HSE predicts that rhombohedral NbTa2HfC4(11-20) surface [#160] (film 7.9 angstroms in thickness) has a workfunction of 3.7 eV.

r²SCAN gives hexagonal Pt2Te(11-20) surface [#194] (film 7.8 angstroms in thickness) a workfunction of 5.0 eV.

GGA-PBEsol predicts that monoclinic Sc2YTe4(001) surface [#12] (film 12.8 angstroms in thickness) has a D(E) averaged from about 0.2 eV below to about 0.2 eV above EF of 0.583 states/eV per atom.

DSH predicts that hexagonal lithium niobite [#194] has a calculated largest eigenvalue gap in the neighborhood of the Fermi level of 2.634 eV and a calculated HOMO-LUMO gap of 2.634 eV.

vdW-DF3-opt2 gives trigonal SnAu2In2(10-11) surface [#164] (film 10.1 angstroms in thickness) a workfunction of 4.6 eV.

optPBE-vdW gives Ni(Fe) in monoclinic H2FePO5 [#15] (1 in every 4 substituted) (remark: not the ground state) a net spin magnetisation per cell of 16 Bohr magnetons and a largest atomic spin magnetic moment of 4.031 Bohr magnetons.

r²SCAN predicts that I(Te) (3-fold site) in monoclinic FeRuTe4 [#10] (1 in every 16 substituted) has a net spin magnetisation per cell of 1 Bohr magnetons and a largest atomic spin magnetic moment of 0.377 Bohr magnetons.

r2SCAN+rVV10 gives orthorhombic Mo3WS2Te6 [#44] a cell length a of 3.439 Å, a lattice constant b of 28.25 Å and a unit-cell edge length c of 5.934 Å.

DFT-LDA gives tetragonal Pt4Ta [#87] a D(E) averaged from about 0.2 eV below to about 0.2 eV above EF of 1.040 states/eV per atom.

r²SCAN predicts that tetragonal WCr3Ta4N4 [#107] has a bulk modulus B0 of 324 GPa.

rVV10 gives Pt(Ta) in rhombohedral tantalum(IV) sulfide [#166] (12.5% Pt-doped) a D(E) averaged from about 0.4 eV below to about 0.4 eV above EF of 0.504 states/eV per atom.

HISS gives hexagonal cesium magnesium tribromide(10-10) surface [#194] (film 19.6 angstroms in thickness) an electron affinity of 1.1 eV.